First-principles data

* monoclinic ordered CuTe0.5Se1.5 [No. 9]: HSE06+D3 heat of formation -0.10 eV atom⁻¹
* monoclinic BBr5Y4 [No. 12]: r2SCAN+rVV10 heat of formation -1.65 eV atom⁻¹
* 1:2 ordered perovskite Ba3CaNb2O9: DFT-r2SCAN heat of formation -3.26 eV atom⁻¹
* monoclinic Hg2Te3Zn [No. 9]: DFT-r2SCAN heat of formation -0.32 eV atom⁻¹